crystal  space group  system  theory  remark  result
overlayer of Al<sub>2</sub>O<sub>3</sub> on (001)-oriented InAs terminated by indium atoms  -  As atom (bonded to 4 In at 2.63 to 2.64 Å; 8.2 Å into the InAs from the interface) in a stack  HSE06 ΔSCF  atoms' shifts narrowly missed their lab check; one small model of the interface  ΔE<sub>B</sub>(As 3d) referenced to the average line position inside the InAs -0.01 eV
overlayer of Al<sub>2</sub>O<sub>3</sub> on (001)-oriented In<sub>0.5</sub>Ga<sub>0.5</sub>As terminated by arsenic atoms  -  As atom (bonded to 1 H at 1.51 Å, 1 Al at 2.44 Å, 1 Ga at 2.53 Å and 1 In at 2.65 Å; bonded to the added H; 1.4 Å into the In0.5Ga0.5As from the interface) at a regular As-As bond with added H (charge +1; 1.4 Å into the In0.5Ga0.5As from the interface) in a stack  HSE06 ΔSCF  atoms' shifts narrowly missed their lab check; one small model of the interface; the alloy is an ordered stand-in  As 3d binding energy shift with respect to the same atom without the defect 0.52 eV
α-quartz SiO2  P3221  As on Si's site next to Ga on Si's site, charge 0, atom: As with 4 O at 1.65 to 1.70 Å, part of the defect  r2SCAN ΔSCF  such values missed their lab check  As 3d core-level binding energy shift relative to substitutional As on the Si site in charge state +1 -1.35 eV; initial-state component of the As 3d XPS chemical shift, referenced to arsenic substituting for silicon in the +1 charge state -1.36 eV; As 3d XPS shift due to final-state effects (referenced to arsenic substituting for silicon in the +1 charge state) 0.01 eV
gallium arsenide  -  titanium incorporated on the gallium sublattice, charge +1, atom: As with 1 Ti at 2.47 Å and 3 Ga at 2.49 Å, 2.5 Å from the defect  r2SCAN ΔSCF  such values missed their lab check; one k-point can split like atoms by about 0.3 eV  ΔBE(As 3d) vs. defect-free bulk 0.12 eV; initial-state As 3d binding-energy shift with respect to the pristine crystal 0.13 eV; screening contribution to the As 3d binding-energy shift with respect to the pristine crystal -0.01 eV
silicon  -  complex formed by arsenic on a lattice site and tellurium on a lattice site, charge +1, atom: As with 3 Si at 2.35 to 2.36 Å, part of the defect  HSE06 ΔSCF on r2SCAN geometries  such values missed their lab check; one k-point can split like atoms by about 0.3 eV  As 3d core-level binding energy shift relative to substitutional As on the Si site in charge state +1 -1.23 eV
CuAu-I ordered In<sub>0.5</sub>Ga<sub>0.5</sub>As  P-4m2  zinc incorporated on the gallium sublattice, In and Ga in alternate (001) planes (the real alloy is mostly random), charge -1, atom: As with 1 Ga at 2.44 Å, 1 Zn at 2.47 Å and 2 In at 2.60 Å, 2.5 Å from the defect  r2SCAN ΔSCF  such values missed their lab check; one k-point can split like atoms by about 0.3 eV  ΔBE(As 3d) vs. defect-free bulk -0.47 eV; initial-state As 3d binding-energy shift with respect to the pristine crystal -0.49 eV; screening contribution to the As 3d binding-energy shift with respect to the pristine crystal 0.02 eV
4H-silicon carbide  -  complex formed by arsenic incorporated on the silicon sublattice and boron incorporated on the carbon sublattice, 4H polytype, charge 0, on the C site with 4 Si at 1.89 Å and the Si site with 4 C at 1.89 to 1.90 Å, atom: As with 1 B at 1.93 Å and 3 C at 1.94 to 1.95 Å, part of the defect  r2SCAN ΔSCF  such values missed their lab check  As 3d core-level binding energy shift relative to substitutional As on the Si site in charge state +1 -1.10 eV; initial-state component of the As 3d XPS chemical shift, referenced to arsenic substituting for silicon in the +1 charge state -1.09 eV; As 3d XPS shift due to final-state effects (referenced to arsenic substituting for silicon in the +1 charge state) -0.01 eV
cubic BAs  F-43m  Si on As's site, charge -1, atom: As with 4 B at 2.07 Å, 3.4 Å from the defect  HSE06 ΔSCF on r2SCAN geometries  such values missed their lab check  ΔBE(As 3d) vs. defect-free bulk -0.47 eV
gallium nitride  -  arsenic incorporated on the nitrogen sublattice, charge 0, atom: As with 4 Ga at 2.25 to 2.26 Å, part of the defect  HSE06 ΔSCF on r2SCAN geometries  such values missed their lab check  As 3d core-level binding energy shift relative to substitutional As on the Ga site in charge state +2 -5.17 eV
aluminum arsenide  -  arsenic vacancy, charge +1, atom: As with 4 Al at 2.45 to 2.49 Å, 4.0 Å from the defect  HSE06 ΔSCF on r2SCAN geometries  such values missed their lab check  ΔBE(As 3d) vs. defect-free bulk 0.33 eV
diamond-cubic Ge  Fd-3m  Al on Ge's site next to As on Ge's site, at the measured lattice, charge 0, atom: As with 1 Al at 2.48 Å and 3 Ge at 2.48 Å, part of the defect  r2SCAN ΔSCF  such values missed their lab check; one k-point can split like atoms by about 0.3 eV  As 3d core-level binding energy shift relative to substitutional As on the Ge site in charge state +1 -0.48 eV; initial-state component of the As 3d XPS chemical shift, referenced to arsenic substituting for germanium in the +1 charge state -0.56 eV; As 3d XPS shift due to final-state effects (referenced to arsenic substituting for germanium in the +1 charge state) 0.08 eV